Formula; Symmetry; Case; Method; Remark; Density of electronic states g(E) within roughly 0.4 eV on either side of the Fermi level [states/eV per atom]
AuSnBi2; P4/nmm, No. 129; Sb_Bi defect (5-fold site), 1 of 16 replaced; HSE06; -; 0.474
La3Pt9ZnB2; P-3m1, No. 164; -; SCAN+rVV10; -; 0.215
GaAl3N2As2; Pm; neutral Ga vacancy, 32-atom cell; r²SCAN; -; 0.212
SrAuSi; P63/mmc; -; MS1; doubtful; 0.530